Task: estimate the r2SCAN meta-GGA result for tetragonal AsAu in P42/mmc, No. 131.
Answer: density 9.31 g/cm³, energy above competing phases 8 meV/atom, cohesive energy 3.18 eV/atom and states at Fermi level 0.17 per eV per atom

Task: estimate the r²SCAN+rVV10 result for cubic OSnTi3 in Pm-3m, No. 221.
Answer: density 6.28 g/cm³, energy above competing phases 92 meV/atom, cohesive energy 5.53 eV/atom and states at Fermi level 0.74 per eV per atom

Task: estimate the r2SCAN meta-GGA result for tetragonal Au3Re4Ta8 in I4/mmm, No. 139.
Answer: density 18.30 g/cm³, energy above competing phases 101 meV/atom, cohesive energy 7.10 eV/atom and states at Fermi level 0.47 per eV per atom

Q: What does r2SCAN meta-GGA give for Ca7Mn16BeAs16 in Pm?
A: The density is 4.67 g/cm³, the energy above competing phases is 21 meV/atom and the cohesive energy is 3.73 eV/atom.

Q: What does r2SCAN meta-GGA give for Sc3HfTaSnB8Sb in P3m1?
A: The density is 7.29 g/cm³, the energy above competing phases is 127 meV/atom, the cohesive energy is 6.26 eV/atom and the states at Fermi level is 0.19 per eV per atom.

Q: What does r²SCAN+rVV10 give for CaMgZr12O26 in R-3?
A: The density is 5.66 g/cm³, the energy above competing phases is 47 meV/atom and the cohesive energy is 7.44 eV/atom.

Task: estimate the r2SCAN meta-GGA result for tetragonal Ba3Bi2O6 in I4/mmm, No. 139.
Answer: density 7.23 g/cm³, energy above competing phases 42 meV/atom and cohesive energy 4.70 eV/atom

Task: estimate the r2SCAN meta-GGA result for Be3AlN3 in R3m.
Answer: density 3.16 g/cm³, energy above competing phases 89 meV/atom and cohesive energy 5.43 eV/atom

Q: What does r2SCAN meta-GGA give for cubic Ba2InO6Ta in Fm-3m, No. 225?
A: The density is 7.73 g/cm³, the energy above competing phases is -71 meV/atom and the cohesive energy is 6.13 eV/atom.

Task: estimate the r²SCAN+rVV10 result for BaHgS2 in Pmc21.
Answer: density 6.01 g/cm³, energy above competing phases -24 meV/atom and cohesive energy 3.68 eV/atom
Experiment gives it a density of 5.92 g/cm³ (measured density).

Task: estimate the r2SCAN meta-GGA result for cubic K3Pt4Sn4 in I-43m, No. 217.
Answer: density 8.13 g/cm³, energy above competing phases 25 meV/atom, cohesive energy 3.98 eV/atom and states at Fermi level 0.29 per eV per atom

Q: What does r2SCAN meta-GGA give for tetragonal CeCo2Si2 in I4/mmm, No. 139?
A: The density is 6.84 g/cm³, the energy above competing phases is -75 meV/atom, the cohesive energy is 5.25 eV/atom and the states at Fermi level is 0.87 per eV per atom.

Task: estimate the r2SCAN meta-GGA result for hexagonal CsIr3O6 in P63/m, No. 176.
Answer: density 7.48 g/cm³, energy above competing phases 82 meV/atom, cohesive energy 4.86 eV/atom and states at Fermi level 0.70 per eV per atom

Task: estimate the r2SCAN meta-GGA result for tetragonal BeMgSe2 in I-42d, No. 122.
Answer: density 3.72 g/cm³, energy above competing phases 44 meV/atom and cohesive energy 3.80 eV/atom

Q: What does DFT (PBEsol) give for monoclinic Cs2Se3Si in C2/m, No. 12?
A: The density is 4.06 g/cm³ and the energy above competing phases is -29 meV/atom.

Q: What does r2SCAN meta-GGA give for cubic Al2CaCu3O12Ta2 in Pn-3, No. 201?
A: The density is 6.96 g/cm³ and the cohesive energy is 6.05 eV/atom.

Task: estimate the r2SCAN meta-GGA result for hexagonal BIrMo in P63mc, No. 186.
Answer: density 13.52 g/cm³, energy above competing phases 217 meV/atom, cohesive energy 6.53 eV/atom and states at Fermi level 0.26 per eV per atom

Task: estimate the r²SCAN+rVV10 result for trigonal AsBiHg in P3m1, No. 156.
Answer: density 9.79 g/cm³, energy above competing phases 84 meV/atom, cohesive energy 2.06 eV/atom and states at Fermi level 0.27 per eV per atom

Task: estimate the PBE0 result for tetragonal Ca15O32Rh in I4/mmm, No. 139.
Answer: density 3.42 g/cm³ and energy above competing phases 188 meV/atom

Q: What does r²SCAN+U give for monoclinic CuGe7O32V8 in Cm, No. 8?
A: The density is 5.35 g/cm³ and the energy above competing phases is 26 meV/atom.

Q: What does r²SCAN+D4 give for orthorhombic Te3Th in Cmcm, No. 63?
A: The density is 7.94 g/cm³ and the states at Fermi level is 0.287 per eV per atom.
Experimentally, Te3Th (ZrSe3 type, monoclinic, P21/m) has a density of 7.4 g/cm³ (measured density, direct density measurement).

Q: What does r2SCAN meta-GGA give for tetragonal BaKNb4O9Ta in P4mm, No. 99?
A: The density is 6.91 g/cm³, the energy above competing phases is 33 meV/atom, the cohesive energy is 6.60 eV/atom and the states at Fermi level is 0.21 per eV per atom.

Task: estimate the r²SCAN+U result for Rb3Li2GaMo4O16 in I-42d.
Answer: density 3.91 g/cm³ and energy above competing phases 7 meV/atom

Q: What does r2SCAN meta-GGA give for rhombohedral As16Pd5Pt3 in R-3, No. 148?
A: The density is 8.81 g/cm³, the energy above competing phases is 0 meV/atom, the cohesive energy is 3.90 eV/atom and the states at Fermi level is 0.05 per eV per atom.